First-principles data

* CuAlF6 in R-3, no. 148, H_i (q = 0) center, periodic cell with 32 atoms: DFT (PBEsol) reflectivity at 589 nm 21.27 %, refractive index at a wavelength of 589 nm 1.913, k (589 nm) 1.111, refractive index at a wavelength of 193 nm 1.305, k (193 nm) 0.009
* InGeS3, Ge_S (q = 0) center (site 3 of 3) in a sheet, periodic cell with 30 atoms: HSE06 hybrid DFT theoretical maximum gap around the Fermi energy 1.248 eV, theoretical HOMO-LUMO energy gap ΔEHL 1.248 eV